r2SCAN on HSE06 geometries predicts that the As_Ga–O_As pair in GaAs (gallium monoarsenide) (charge 0, spin 1/2, about C3v symmetry, nucleus: As with 4 Ga at 2.45 to 2.48 Å, 8.31 Å from the atom with the most spin, mean of 6 alike) (remark: this charge is never the stable one; the cell is far too small for this state; the isotropic part lacks core polarization; in a test radical the isotropic part was over 25% off the all-electron value) has an isotropic hyperfine coupling to arsenic-75 of 60.2 MHz and a ⁷⁵As dipolar hyperfine coupling A_dip (A∥ = A_iso + 2A_dip) of 2.57 MHz.